Simulation summary

Q: What does r2SCAN give for PdSi7O16 in C2 (remark: the magnetic order is undecided)?
A: The magnetic moment is 0.08 μB per atom.

Task: estimate the HSE06 result for Sr4FeO6 in #167.
Answer: calculated min. direct gap 2.84 eV

Task: estimate the r2SCAN result for Hf2Zr8ZnSb5 in #97.
Answer: E_f -0.72 eV atom⁻¹

Task: estimate the DD-r²SCANH result for O3-NaScO2 in #166.
Answer: DD-r²SCANH Eg(min. direct) − Eg(fundamental) 0.73 eV

Q: What does r2SCAN give for a dilute Co solute in NbRe in Cmmm?
A: The dilute heat of solution of Co is 0.66 eV, the Co solution enthalpy at saturation is 0.66 eV and the change in supercell volume due to one Co atom is -2.2 Å3.

Task: estimate the r2SCAN result for the (100) face of Mg8PdPt2 in #71.
Answer: E_vac − EF 3.78 eV

Task: estimate the r²SCAN+rVV10 result for CsSrCl3 in Pnma.
Answer: G-modulus 8 GPa and Young's modulus of elasticity 23 GPa

Task: estimate the r2SCAN result for SrCa3Sn4O12 in Pm.
Answer: magnetic moment 0.00 μB per atom

Q: What does r²SCAN, for its lowest face give for Ti4SiC2 in #63?
A: The γs is 1.96 J/m2 and the WF is 4.16 eV.

Task: estimate the r2SCAN result for Ca2Al2Te2S3 in #164.
Answer: density ρ 3.24 g/cc, signed distance to the hull of all other phases (positive above) 25 meV atom⁻¹ and cohesive energy Ec 4.29 eV atom⁻¹

Q: What does PBE0 give for Sr24Ca7MnO32 in #160?
A: The calculated energy gap is 5.11 eV.

Task: estimate the HSE06 result for CuCdAlS3 in #8.
Answer: hole Fermi surface complexity factor (HSE06) 6.4, hole mass mh along the lowest-mass direction with the HSE06 hybrid functional 0.33 m_e, mh* in the heaviest direction (HSE06) 30.48 m_e, smallest HSE06 direct gap between the top two valence bands near the band edge 0.38 eV, assured hole complexity factor calculated with the HSE06 hybrid functional 4.6 and assured valence-band density of states effective mass at the HSE06 level 2.10 m_e

Q: What does HSE06 give for Cu2InAlSe2S2 in #1?
A: The calculated min. direct gap is 1.77 eV, the calculated band gap in the presence of spin-orbit coupling is 1.76 eV, the density ρ is 4.71 g/cc and the signed distance to the hull of all other phases (positive above) is 40 meV atom⁻¹.

Q: What does HSE06 give for ordered Ba0.25Sr0.75O in #221?
A: The calculated min. direct gap is 3.93 eV and the calculated band gap in the presence of spin-orbit coupling is 3.81 eV.

Task: estimate the HSE06 result for bismuthinite (Bi2S3).
Answer: calculated energy gap 1.97 eV
When Bi2S3 (Pnma) is measured, the band gap is 1.3 eV (orthorhombic).

Task: estimate the r2SCAN result for Sc2Ta3Ge4 in Pnma.
Answer: density ρ 9.77 g/cc, signed distance to the hull of all other phases (positive above) -68 meV atom⁻¹, cohesive energy Ec 5.96 eV atom⁻¹ and Fermi-level density of states 0.30 per eV per atom

Task: estimate the HSE06 with spin-orbit coupling result for In5SnSb3Te in #1.
Answer: difference between the direct and fundamental band gaps (HSE06+SOC) 0.00 eV and HSE06 band gap reduction due to spin-orbit coupling 0.22 eV

Task: estimate the HSE06 result for TiNb3O6 in #148.
Answer: calculated energy gap 1.37 eV

Q: What does r2SCAN give for MgPdTe in #216?
A: The bulk elastic modulus is 83 GPa.

Task: estimate the r²SCAN+rVV10 result for Gd2Hg in #62.
Answer: G-modulus 24 GPa and Young's modulus of elasticity 64 GPa

Task: estimate the r²SCAN+rVV10 result for BaLa2O4 in #227.
Answer: direction-averaged CLTE at 300 K (full QHA with r2SCAN) 6.7 ×10⁻⁶ K⁻¹ and proportion of the positive part of the thermal expansion coefficient α at 300 K cancelled by phonons with Grüneisen parameter γ < 0, from the r2SCAN functional 18 %

Task: estimate the DD-r²SCANH with spin-orbit coupling result for IrAsTe in P213.
Answer: DD-r²SCANH Eg(min. direct) − Eg(fundamental) 0.54 eV

Q: What does r2SCAN give for Mg5Pd2 in #194?
A: The bulk elastic modulus is 67 GPa.

Q: What does r²SCAN+rVV10 give for Ca7Bi3O2 in #65?
A: The volume per atom is 24.5 Å³/atom.